Simulation summary

With r2SCAN+rVV10, we obtain for Sr₂AgAs (Amm2, #38) a mean Bader effective charge QB of Sr of 1.35 e, a mean Bader effective charge QB of Ag of -1.04 e and a mean Bader effective charge QB of As of -1.67 e.